HSE06 gives In5NP3As(010) surface in #8 (d_slab = 6.1 Å) an E_vac − E_VBM of 5.57 eV. GGA-PBEsol predicts that AgAsO3(110) surface in #12 (d_slab = 8.2 Å) has an E_vac − E_VBM of 5.91 eV. SCAN+rVV10 gives a sheet of GaBNP an E_vac − E_VBM of 5.61 eV. HSE06 gives Zn4CdS2Te3(010) surface in #8 (d_slab = 8.3 Å) an E_vac − E_VBM of 6.10 eV. optB86b-vdW predicts that an ultrathin sheet of TlLiCl4 in #12 (3-layer stack) has an E_vac − E_VBM of 8.16 eV. WC predicts that HgK4P2(11-20) surface in #166 (d_slab = 5.6 Å) has an E_vac − E_VBM of 1.51 eV. GGA-PBEsol predicts that ZnLi2SiS4(100) surface in #82 (d_slab = 5.5 Å) has an E_vac − E_VBM of 5.83 eV. GGA-PBEsol predicts that the (110) surface of TlCu3Se2 in C2/m (11.1 Å film) has an E_vac − E_VBM of 4.54 eV. r2SCAN+rVV10 gives an ultrathin sheet of PtSn2Se6 in #12 (2-layer stack) an E_vac − E_VBM of 5.94 eV. HSE03 predicts that ordered BeSe0.5Te0.5(110) surface in #122 (d_slab = 5.7 Å) has an E_vac − E_VBM of 6.12 eV. vdW-DF3-opt2 gives LiGeBiTe3(11-20) surface in #156 (d_slab = 8.5 Å) an E_vac − E_VBM of 4.81 eV. HISS+SOC gives an ultrathin sheet of TiZrHf2Se8 in #10 (2-layer stack) an E_vac − E_VBM of 6.03 eV. r2SCAN+rVV10 gives the (001) surface of ScSe2 in C2/m (20.9 Å film) an E_vac − E_VBM of 5.26 eV. HSE06 predicts that the (10-10) surface plane of cesium hexafluoroplatinate(IV) (Cs2PtF6) in #164 (d_slab = 10.7 Å) has an E_vac − E_VBM of 6.89 eV. r²SCAN predicts that the (11-20) surface of GeHfO3 in R3m (8.6 Å film) has an E_vac − E_VBM of 6.09 eV. HISS+SOC predicts that BiCa4Te2Br(100) surface in #139 (d_slab = 12.5 Å) has an E_vac − E_VBM of 4.19 eV. r²SCAN gives the (11-20) surface of CaZrP2 in R3m (3.8 Å film) an E_vac − E_VBM of 4.59 eV. HSE06 predicts that InGeO3(10-10) surface in #162 (d_slab = 4.6 Å) has an E_vac − E_VBM of 6.03 eV. GGA-PBEsol predicts that Fr2Te3(110) surface in #36 (d_slab = 13.9 Å) has an E_vac − E_VBM of 4.00 eV. GGA-PBEsol gives HgSnCs2Br6(11-20) surface in #148 (d_slab = 12.0 Å) an E_vac − E_VBM of 5.49 eV. HISS+SOC predicts that ordered Cd0.25Zn0.75Te(010) surface in #8 (d_slab = 6.5 Å) has an E_vac − E_VBM of 5.84 eV. r²SCAN predicts that Y2MgBaO5(100) surface in #71 (d_slab = 3.8 Å) has an E_vac − E_VBM of 4.40 eV. HSE06 gives CuBaBSe3(001) surface in #12 (d_slab = 21.2 Å) an E_vac − E_VBM of 4.88 eV. r2SCAN+D4+SOC gives the (110) surface of BaSiF6 in Fm-3m (12.1 Å film) an E_vac − E_VBM of 7.86 eV. GGA-PBEsol gives the (11-20) surface of InAlTe2 in R3m (6.1 Å film) an E_vac − E_VBM of 4.59 eV. GGA-PBEsol predicts that the (010) surface of Hg3S2Te in Cc (19.4 Å film) has an E_vac − E_VBM of 5.19 eV. r²SCAN predicts that the (010) surface of Cd4S3Te in Cm (8.5 Å film) has an E_vac − E_VBM of 6.07 eV. HSE06 gives HPbOI(010) surface in #62 (d_slab = 4.2 Å) an E_vac − E_VBM of 5.89 eV. r2SCAN+D4 predicts that a sheet of Al2S2Se in C2/m (1 layer) (remark: doubtful) has an E_vac − E_VBM of 6.10 eV. r²SCAN predicts that a thin (100)-oriented layer of LiKS (with a thickness of about 13 Å) has an E_vac − E_VBM of 4.21 eV. HSE06 gives Cu2MgSiS2Se2(110) surface in #42 (d_slab = 5.5 Å) an E_vac − E_VBM of 6.55 eV. GGA-PBEsol gives a sheet of HfPt4S2Se8 an E_vac − E_VBM of 5.34 eV.